First-principles data

When the TMGa precursor adsorbed on a bare (110)-oriented GaSb substrate (not dissociated, surface concentration 0.63E14 cm-2) is calculated with RPBE-D3//r²SCAN+rVV10 (remark: the same calculation in r2SCAN+rVV10 missed its lab check; at best metastable, as a reacted form is lower in r2SCAN+rVV10), the adsorption energy E_ads (negative = exothermic) is -0.63 eV. We ran harmonic transition-state theory on rev-vdW-DF2 on cyclo[CH2CH2CH2CH2CH2]* + * → cyclo[CH2CH2CH2CH2CH]* + H* on Si/Ti-terminated TiSi2(131) in the C54 structure, Miller indices referred to axes with a < b < c (remark: this method missed its lab check on barriers) and found that its lg(k_fwd/s⁻¹) at 200 °C is 6.0, its lg(k_fwd/s⁻¹) at 300 °C is 7.1, its lg(k_fwd/s⁻¹) at 400 °C is 7.8, its log10 of the backward rate constant in site⁻¹ s⁻¹ at 300 °C and unit coverages is 8.4 and its log10 of the reactive uptake coefficient per gas-surface collision at T = 300 °C is -3.2.